Calculated properties

La11Au4Al9 (Cmmm) by r2SCAN => average volume per atom 26.6 Å3/atom